Cd3S2Te(100) in #44 (film thickness 8.5 Å) was studied in HSE, where its CBM depth below vacuum equals 3.8 eV.
The (010) surface of TiBi2 in Fddd (7.6 Å film) was studied in HSE, where its DOS near EF (about ±0.2 eV) equals 0.507 states/eV per atom.
Within r²SCAN, a neutral v(O) center (2-fold site) in MgAuSe2O6 in #2 (pure-element reservoirs, 30-atom supercell) is found to have a formation energy E_f of 1.6 eV.
MgLaRu in #189 was studied in r²SCAN, where its a equals 7.303 Å, its c lattice constant equals 4.287 Å, its density ρ equals 6.649 g/cm³, its avg. NN distance rNN equals 2.874 Å and its separation of the closest pair of atoms equals 2.753 Å.
Within HSE, a neutral Ti vacancy (site 2 of 2) in Ti3InS6 in P-3m1 (30-atom cell) is found to have a DOS near EF (about ±0.4 eV) of 0.197 states/eV per atom.
HfMoSb4(010) in #8 (film thickness 9.0 Å) was studied in PET-MAD-S 1.6 (machine-learned potential), where its specific surface energy equals 1.3 J m⁻².
A P(Al) center in rhombohedral BiAlO3 in #161 (1 in every 8 substituted) was studied in r2SCAN+rVV10, where its energy of substitution equals 6.6 eV.
YGaO3 in R-3c was studied in rSCAN, where its calculated band-gap energy equals 4.7 eV.
Within HSE, the (110) surface of NbRu2RhAl2 in P4mm (6.5 Å film) is found to have a DOS near EF (about ±0.2 eV) of 0.481 states/eV per atom.
The (110) surface of Ta2AuAl in P4mm (10.1 Å film) was studied in WC (remark: doubtful: it includes the strain energy of another functional's geometry), where its specific surface energy equals 2.2 J m⁻².
Within r²SCAN, the (001) surface of BaSi2 in P4332 (15.0 Å film) (remark: doubtful) is found to have a work function φ of 3.0 eV.
ZnAuAg3 in #8 was studied in GGA-PBEsol, where its DOS near EF (about ±0.4 eV) equals 0.271 states/eV per atom.